Calculated properties

According to PW6B95-D3(BJ)//ωB97X-D3(BJ) (ωB97X-V for some structures), the complex between the products WH3Cl3 and HCl of the gas-phase WH2Cl4 + H2 protolysis (singlet) (remark: not checked against measurements) has an enthalpy at 298 K relative to the separated reactants of 29.4 kJ/mol.

According to HSE06 at r2SCAN's lattice, antisite Si on the C sublattice adjacent to antisite C on the Si sublattice (Si(C)–C(Si)) in 4H-SiC (4H polytype, charge +1, Cs symmetry) has a mean distance from C to 3 C neighbours (for the defect's C, 96-site cell, one k-point) of 1.646 Å and a bond length Si-C (at the defect, 96-site cell, one k-point) of 1.837 Å.

At the harmonic transition-state theory on optB88-vdW//rev-vdW-DF2 level, the elementary step Hf(NH2)Br3* → HfBr3* + NH2* on HfN(100) with mixed Hf/N termination (remark: the same calculation in rev-vdW-DF2 missed its lab check on barriers) shows a log10 of the forward rate constant in s⁻¹ (200 °C) of -2.6, a log10 of the forward rate constant in s⁻¹ (300 °C) of 0.1, a log10 of the forward rate constant in s⁻¹ (400 °C) of 2.1 and a log10 of the backward rate constant in s⁻¹ (300 °C, per site at unit coverages) of 11.5.

At the r2SCAN with HSE06 band edges level, Re on Ga's site in alpha-Ga2O3 (R-3c) (with the pure elements as reservoirs) (remark: not checked against measurements) shows a formation energy with Fermi level in mid gap of 1.89 eV and a most stable charge with Fermi level in mid gap of 1 e.

At the DFT (PBEsol) level, the band of the O-H stretch of OH bonded to Hf and Si (one mode per cell) at the reacting site after the step O-H* + Hf(OiPr)4 → O-Hf(OiPr)3* + iPrOH on OH-terminated α-cristobalite SiO2(101) with 4.9 single Si-OH groups per nm² (1.6 nm² cell) (remark: another conformer than in r2SCAN+rVV10; the product may have lower forms) shows a mean length of the stretching bonds of 0.986 Å.

According to DFT (r2SCAN), an O atom (bonded to 1 In and 2 Ga; 3.16 Å from the defect) at interstitial H (charge +1; as a hydroxyl; nearest metals Ga at 2.4 Å, Ga at 2.5 Å, Ga at 2.9 Å, In at 3.0 Å and Ga at 3.1 Å) in amorphous In-Ga oxide (In:Ga = 1:5) (remark: not checked against measurements; a learned potential made the glass; includes a lasting rearrangement of the glass; without the cell's charged background, about 0.2 eV higher per unit of positive charge; with the core hole its sign may differ) has an initial-state O 1s binding-energy shift (relative to its element's mean in the defect-free film) of -0.08 eV and an initial-state O 1s binding-energy shift (relative to the same atom without the defect) of 0.19 eV.

At the HSE06 on r2SCAN geometries level, an O atom (bonded to 4 In; 3.93 Å from the defect) at interstitial H (charge -1; as H on metal; nearest metals In at 1.9 Å, In at 2.0 Å, In at 2.8 Å, In at 3.0 Å and In at 3.3 Å) in amorphous In2O3 (remark: such values missed their lab check; a learned potential made the glass; usually not the lowest form at this charge) shows a quadrupole coupling C_Q of ¹⁷O of -1.98 MHz.

At the DFT (r2SCAN) level, an H on metal at an O vacancy holding one H (charge +1) in indium zinc oxide (amorphous, 1 In per 3 Zn) (remark: such values missed their lab check, which had only other elements; a learned potential made the glass; some sites aren't minima in HSE06; some sites include a lasting rearrangement of the glass) shows a size of the quadrupole coupling C_Q of ²H (mean over 21 sites) of 0.049 MHz, a size of the quadrupole coupling C_Q of ²H (lowest of 21 sites) of 0.028 MHz, a size of the quadrupole coupling C_Q of ²H (highest of 21 sites) of 0.090 MHz, a scatter (1σ) of the size of the quadrupole coupling C_Q of ²H (over 21 sites) of 0.015 MHz, a size of the quadrupole coupling C_Q of ²H (mean over the 7 sites where it's bonded to 1 In and 1 Zn) of 0.058 MHz and a size of the quadrupole coupling C_Q of ²H (mean over the 3 sites where it's bonded to 1 In and 2 Zn) of 0.043 MHz.

At the HSE06 on r2SCAN geometries level, O-substituted BP (F-43m, P-site dopant fraction 6.25%, dopant concentration 2.7×10²¹ cm⁻³) (periodic array of neutral dopants, at the undoped r2SCAN lattice, site symmetry 3m, no spin-orbit coupling) (remark: not checked against measurements) shows a dopant scattering potential for electrons (rms matrix element times cell volume, between states 1.39 Å⁻¹ apart and 0.10 eV from the band edge) of 10 eV Å³.

According to rev-vdW-DF2, CH2C(O)CHC(CH2)O on the Al/Ru-terminated (110) surface of RuAl has a shortest bond from adsorbate C to surface Ru of 2.13 Å, a shortest bond from adsorbate O to surface Al of 1.92 Å, a shortest bond from adsorbate O to surface Ru of 2.27 Å, a longest C-C bond length within the adsorbate of 1.47 Å and a longest C-O bond length within the adsorbate of 1.38 Å.

According to DFT (r2SCAN), lattice diffusion of F in fcc Rh (remark: this method missed its lab check) has an activation energy including any defect formation of 2.46 eV.

According to r2SCAN+rVV10, a single P atom on suspended monolayer h-BN with a tetravacancy formed by removing one N and its three nearest neighbours, its 6 edge atoms substituted by O (where it lands) has a distance from the sheet's mid-plane of 2.39 Å, a Bader charge of P of 0.02 e, a magnetic moment in the PAW sphere of P of 1.23 μB, a shortest distance from the guest P to the sheet's O of 3.48 Å, a shortest distance from the guest P to the sheet's B of 3.75 Å and a largest displacement of an atom of the sheet of 0.04 Å.

At the r2SCAN+rVV10 level, a shorted capacitor of polar (Pca21) Hf0.5Zr0.5O2 (001) between O-ended IrO2(100) electrodes (8 cation planes thick, ordered alloy, rutile IrO2 strained to fit the film, abrupt single-domain model, polarization counted from cubic fluorite, with 1/2 O added and 1/2 H added for each outermost cation at its top interface, polarized away from the top interface) (remark: not checked against measurements; the reference film became distorted at an interface; includes any change in the interface's reconstruction) shows an energy change from the stoichiometric interface (relative to O2 and H2 at 0 K, uncorrected) of -0.85 eV per OH added.

At the DFT (r2SCAN) level, a 3C-SiC crystal (F-43m) with 3.0×10²¹ selenium atoms per cubic centimeter incorporated on 6.25% of its carbon sites (periodic array of neutral dopants, at the undoped r2SCAN lattice, no spin-orbit coupling) (remark: not checked against measurements) shows a number of free electrons per dopant of 2.

According to r2SCAN+rVV10, the etch step (*Ge)(*Si)(*SiCl)GeCl + Cl2(g) → (*Ge)(*Si)GeCl2 + *SiCl2 (Cl2 breaking the Ge-Si dimer bond) on (2×1)-reconstructed Si0.5Ge0.5(100) surface with each dimer atom terminated by one chlorine atom (at the Ge that starts bonded to Cl at 2.16, Si at 2.41, Si at 2.47 and Ge at 2.44 Å, whose 2.47 Å bond breaks, 1.22 nm² cell) (remark: one random arrangement of the alloy) has a change in the cell's outward dipole (with the products adsorbed, from the surface before the step) of 0.01 e Å.

According to ωB97M-V//ωB97X-D3(BJ), the reactant complex (RC) of the protolysis InCl2F(g) + HCl(g) → InCl3(g) + HF(g) (singlet) (remark: not checked against measurements) has an enthalpy at 298 K relative to the separated reactants of -43.9 kJ/mol.

At the DFT (r2SCAN) level, Ir diffusing by the vacancy mechanism in hexagonal Si2 Ta1 (P6222) (on Si's site, paired with a vacancy of Si) (remark: not checked against measurements; activation energies built on it missed their lab check) shows a migration barrier (along [001]) of 1.15 eV, a upper bound on the migration barrier (in all three dimensions) of 1.34 eV and a top of the highest hop in which the guest moves (above the lowest guest-vacancy pair) of 1.07 eV.

According to rev-vdW-DF2, Si3H8(ads) → SiH3SiHSiH3(ads) + H(ads) on Mo3Si(110) (Si termination, F precoverage 14.8 nm⁻²) (1.35 nm² cell) (remark: this method missed its lab check on clean surfaces' barriers; the surface itself rearranges; counts from the reactant's rearranged layer; may include a further rebuilding of the surface) has an energy of the transition state relative to the gas-phase reactant of 0.65 eV.

At the r2SCAN+rVV10 level, a single Ta adatom on Ru(10-10) (remark: this method missed its lab check on barriers; the slab's magnetism may be an artefact) shows a hopping diffusion barrier in the easiest direction of 0.322 eV, a hopping diffusion barrier in the second easiest direction of 1.512 eV and a barrier for exchange with a surface atom of 1.800 eV.

At the rev-vdW-DF2 level, chd adsorbed on Mo(110) precovered with 10.7 F per nm² (1.12 nm² cell, chd: 1,3-cyclohexadiene) (remark: the layer rearranges into a higher form than its reference, and a lower one may exist; the layer has a lower arrangement that the search missed) shows a net Bader charge on the adsorbate of -0.64 e, a work function change on adsorption of -0.62 eV and a highest harmonic wavenumber of the adsorbate of 3069 cm-1.

According to HSE06 on r2SCAN+rVV10 geometries, a 5-layer stack of H-MoTe2 in AbA BcB CaC BcB AbA stacking (sites lettered from the bottom, anions in capitals) (remark: not checked against measurements) has a conduction band minimum relative to the vacuum above (at 0.60 of the way from Γ to K) of -3.740 eV, a share of the conduction band minimum on layer 1 from the bottom of 14 %, a share of the conduction band minimum on layer 2 from the bottom of 25 %, a share of the conduction band minimum on layer 3 from the bottom of 23 %, a share of the conduction band minimum on layer 4 from the bottom of 25 % and a share of the conduction band minimum on layer 5 from the bottom of 14 %.

At the LC-ωPBE-D3(BJ)/SMD//B3LYP-D4 level, H3PO4-mediated Mo–O bond scission in the MoO3 model cluster MoO2(OH)-OMoO2OH in water (4 further explicit waters, etchant at 1 mol/L, an alternative to the lowest path found, a path on which the metal first binds the new group) (remark: this method missed its lab check; the metal has fewer neighbors than in many solids, so may react far more easily than its film; the metal may hold too few waters; ωB97M-V's barriers on metals are below measured ones; forms with a further bridge, which can be much lower, were left out) shows a Gibbs energy barrier at 25 °C (largest rise from the reactants or any minimum reached first) of 44.6 kJ/mol.

At the RPBE//r2SCAN+rVV10 level, the etch reaction Fe(s) + 2 HCl(g) + TMEDA(g) → FeCl2(TMEDA)(g) + H2(g) (TMEDA = tetramethylethylenediamine) of bulk Fe (Im-3m) (remark: only r2SCAN+rVV10 has a lab check's verdict) shows an overall reaction energy per atom removed of -0.87 eV.

At the HSE06 ΔSCF on r2SCAN geometries level, substitutional Si on the Al site adjacent to substitutional Be on the Al site (Si(Al)–Be(Al)) in Al1 As1 (charge 0, atom: As with 1 Be at 2.35 Å, 1 Si at 2.38 Å and 2 Al at 2.49 Å, 2.4 Å from the defect) (remark: such values missed their lab check; one k-point can split like atoms by about 0.3 eV) shows a core-level As 3d binding-energy shift (relative to the perfect crystal) of 0.24 eV.

According to r2SCAN ΔSCF, an O atom (neighbours Ga at 1.99 Å (which has 4 O), In at 2.16 Å (5 O), In at 2.20 Å (5 O), In at 2.28 Å (4 O); 3.99 Å from the defect) at an O vacancy (charge 0; the missing O was bonded to 3 In; nearest metals In at 1.7 Å, In at 2.0 Å, In at 2.2 Å, In at 3.2 Å and In at 3.3 Å) in amorphous In-Ga oxide (In:Ga = 2:1) (remark: not checked against measurements; a learned potential made the glass) has a core-level O 1s binding-energy shift (relative to its element's mean in the defect-free film) of 0.51 eV.

According to DFT (r2SCAN), cubic As1 In1 (F-43m) (under a constant hydrostatic pressure of 4 GPa, in shear on (111) along [11-2], other stresses relaxed, stress and strain counted from the hydrostatic state) has a volume change (at 21% shear strain) of -1.5 %, a volume change (at 24.5% shear strain) of -2.0 %, a volume change (at 28% shear strain) of -2.7 %, a volume change (at 31.5% shear strain) of -3.4 %, a volume change (at 35% shear strain) of -4.3 % and a volume change (at 38.5% shear strain) of -5.3 %.

At the HSE06 at r2SCAN's lattice level, interstitial O adjacent to substitutional P on the Si site (O(i)–P(Si)) in β-Si3N4 (P63/m) (charge 0, Cs symmetry) shows a bond length O-P (at the defect) of 1.482 Å.

According to DFT (r2SCAN), substitutional Ga on the Mg site adjacent to substitutional Ga on the Mg site (Ga(Mg)–Ga(Mg)) in Mg1 O1 (charge 0, atom: O with 4 Mg at 1.96 to 2.23 Å and 2 Ga at 2.00 to 2.39 Å, 2.0 Å from the defect) has a Bader charge of O (ground state) of -1.55 e and a change in the Bader charge of O (from the perfect crystal) of 0.12 e.

According to ωB97X-D3(BJ), the transition state of the gas-phase abstraction Ir(EtCp)(CO)2 + CH3 → Ir(cyclo[C(CHCH3)CHCHCHCH])(CO)2 + CH4 (doublet path) has a magnitude of the imaginary frequency of 1671 cm-1, a total Hirshfeld charge on the first reactant's atoms of 0.01 e and a net spin population on the first reactant's atoms of 0.46.

According to a mean-field microkinetic model on optB88-vdW//rev-vdW-DF2 (worse than guessing on published processes), thermal ALD of Ir on Ir(211) from Ir(EtCp)(chd), then CH3OH (doses: 10 Pa for 2 s then 100 Pa for 10 s, with 5 s purges, chd: 1,3-cyclohexadiene) (remark: this model missed its lab check; every site acts as a step edge in the model; the precursor already loosens a ligand as it lands; the model has no sink for the precursor's carbon, so any that stays limits growth; no growth of Ir, with solid C favoured; that may be false, as this functional puts deposition too far uphill; a gap in growth may be false, as a full layer can jam in the model) has a net Ir growth per cycle (300 °C) of 0.00 atoms/nm².

According to DFT (r2SCAN), a Ga atom (bonded to 4 O; to 5 O without the defect; 3.19 Å from the defect) at interstitial H (charge -1; as a hydroxyl; nearest metals In at 2.4 Å, In at 2.5 Å, In at 2.7 Å, In at 2.9 Å and Ga at 3.2 Å) in amorphous In-Ga-Zn oxide (In:Ga:Zn = 10:1:1) (remark: such values missed their lab check; a learned potential made the glass; it may ionize in a larger cell; metals trap two of the electrons, and in HSE06 such forms are almost never as stable as charge +1; includes a lasting rearrangement of the glass) has a quadrupole coupling C_Q of ⁷¹Ga of 29.2 MHz and a field-gradient asymmetry η of 0.62.

At the r2SCAN+rVV10 level, a wurtzite Al0.67Sc0.33N(0001) film sandwiched between Ti-terminated TiN(111) electrodes under short-circuit conditions (8 cation planes thick, ordered alloy with zigzag chains of the rarer cation, rock-salt TiN strained to fit the film, abrupt single-domain model, with 1/3 N removed and 1/3 O added for each outermost cation at its top interface, polarized away from the top interface, planes counted from the interface that the polarization points away from) (remark: not checked against measurements; the electrode is strained by up to 5.6%) shows a density of states at the Fermi level in cation plane 1 of 0.065 per eV per cation, a density of states at the Fermi level in cation plane 2 of 0.0037 per eV per cation, a density of states at the Fermi level in cation plane 3 of 0.00046 per eV per cation, a density of states at the Fermi level in cation plane 4 of 7.7e-05 per eV per cation, a density of states at the Fermi level in cation plane 5 of 0.00018 per eV per cation and a density of states at the Fermi level in cation plane 6 of 0.00090 per eV per cation.